Nb₃Ta₃Zr₂O₁₂ (P1) by r2SCAN+D3(BJ)-ATM (remark: doubtful: it includes the strain energy of another functional's geometry) → mixing energy relative to ZrNb₃O₆ and ZrTa₃O₆ in the R3̄ structure -3.668 meV atom⁻¹